Calculated properties

orthorhombic Sc₆AsS₄ [Cmcm, no. 63] by DFT (r2SCAN) → permittivity at 633 nm (ε1) -5.4, permittivity at 633 nm (ε2) 9.1
tetragonal SrCaGa₂N₂ [P4mm, no. 99] by DFT (r2SCAN) → permittivity at 633 nm (ε1) 1.6, permittivity at 633 nm (ε2) 6.0
tetragonal Sc₄Mg₃Rh [P4/mmm, no. 123] by DFT (r2SCAN) → permittivity at 633 nm (ε1) -3.9, permittivity at 633 nm (ε2) 13
monoclinic Sr₆IrPd [C2/m, no. 12] by r2SCAN+rVV10 → permittivity at 633 nm (ε1) -5.0, permittivity at 633 nm (ε2) 9.3
rhombohedral SrCu₂Zn [R3̄m, no. 166] by DFT (r2SCAN) → permittivity at 633 nm (ε1) -10, permittivity at 633 nm (ε2) 5.0
hexagonal RaCaAs₂ [P6̄m2, no. 187] by r2SCAN+rVV10 → permittivity at 633 nm (ε1) 10, permittivity at 633 nm (ε2) 4.1
orthorhombic NiRhO₄ [Cmmm, no. 65] by r2SCAN+U → permittivity at 633 nm (ε1) -4.9, permittivity at 633 nm (ε2) 12
rhombohedral Zr₆CBi [R3̄, no. 148] by DFT (r2SCAN) → permittivity at 633 nm (ε1) 4.5, permittivity at 633 nm (ε2) 21